DFT results

1. Ag3CuCo2Sn2 in R-3m, neutral Cu-on-Co antisite, 32-atom cell: HISS (remark: doubtful) total magnetic moment per cell 12.45 μB, maximum local spin moment 1.926 μB
2. Ni$_{2}$Mo$_{3}$O$_{8}$ in P6$_{3}$mc, Ga dopant on a Ni site (4-fold site), site fraction 1/4: AM05 total magnetic moment per cell 5 μB, maximum local spin moment 1.435 μB
3. YCoF$_{5}$ in C2/c, S dopant on a F site (2-fold site), site fraction 1/20: r2SCAN meta-GGA total magnetic moment per cell 13 μB, maximum local spin moment 2.750 μB
4. K$_{2}$H$_{2}$MnOF$_{5}$ in P2$_{1}$/m, N dopant on an O site, site fraction 1/4: r2SCAN meta-GGA (remark: not the ground state) total magnetic moment per cell 17 μB, maximum local spin moment 3.431 μB